DFT results

Within SevenNet-l3i5 (machine-learned potential), rhombohedral AlBAs₂ in R3m, No. 160 is found to have a bulk modulus K of 73 GPa.
B2 VRu in Pm3̄m, No. 221 was studied in GGA-PBEsol, where its bulk modulus K equals 276 GPa.
Within GGA-PBEsol, cubic Si₂C in Fd3̄m, No. 227 is found to have a bulk modulus K of 122 GPa.
Within PBE+U, cubic perovskite PbTiO₃ (optimization started from an orthorhombic Pmmm cell) is found to have a bulk modulus K of 178 GPa. As measured, PbTiO3 (tetragonal perovskite, P4mm) has a bulk modulus of 88 GPa (single crystal, Brillouin light scattering).